Simulation summary

Formula; System; Functional; Remark; Mean bond length of Al [Å]; Shortest bond of Al [Å]; Effective coordination number of Al; Largest displacement of Al from its ideal site [Å]; Largest displacement of O from its ideal site [Å]
perovskite CaTiO3 with 2 Ca replaced by Nd and 2 Ti by Al in a supercell of 8 formula units; single SQS cell, no applied stress, Pm space group; r2SCAN+rVV10; not checked against measurements; 1.916; 1.901; 6; 0.04; 0.52